First-principles data

## ErAsTe [#62]
HSE results
remark: 4f levels left out
computed bandgap energy: 0.61 eV

## AgCd₂F₅ [#156]
HSE results
computed bandgap energy: 2.27 eV

## MnNi₄Al₃ [#166]
r²SCAN results
computed bandgap energy: 0.00 eV

## Sr6Cu3N5 [P42mc]
r²SCAN results
computed bandgap energy: 0.73 eV

## Ba₂O(SO₄) [#140]
HSE results
computed bandgap energy: 3.61 eV

## Sb2(SeO3)2(SeO4) [C2/c]
HSE results
computed bandgap energy: 4.98 eV

## half-Heusler LiCaAs
HSE results
computed bandgap energy: 2.42 eV

## MnHfF₆ [#225]
HSE results
computed bandgap energy: 5.82 eV

## MgAl2Se2S2 [R-3m]
HSE results
computed bandgap energy: 3.24 eV

## Li₂CeN₂ [#164]
HSE results
computed bandgap energy: 2.71 eV

## Y₂MoO₆ [#136]
r²SCAN results
computed bandgap energy: 2.31 eV

## O3-type NaCrS₂
r²SCAN results
computed bandgap energy: 1.76 eV